Simulation summary

Q: What does r2SCAN give for Nb2W5 (R-3m)?
A: The mean density of states in a window of roughly ±0.2 eV centred on E_F is 0.389 states/eV per atom.

Task: estimate the r2SCAN-L result for monoclinic SnWS2Se2 (Cm, monoclinic).
Answer: mean density of states in a window of roughly ±0.2 eV centred on E_F 0.329 states/eV per atom